Computed values

When monoclinic ordered LiBr<sub>0.5</sub>I<sub>0.5</sub> [Cm, No. 8] is calculated with r2SCAN+rVV10, the theoretical largest E<sub>g</sub> near the Fermi energy is 4.768 eV and the theoretical gap between the highest occupied and lowest unoccupied levels is 4.768 eV.
When neutral V<sub>Hf</sub> in trigonal Hf<sub>3</sub>S<sub>5</sub>Te [P31m, No. 157] (54-atom supercell) is calculated with r2SCAN+D3(BJ) (remark: doubtful: the cell, or its vacuum, may be too small for this result), the theoretical largest E<sub>g</sub> near the Fermi energy is 0.795 eV and the theoretical gap between the highest occupied and lowest unoccupied levels is 0.000 eV.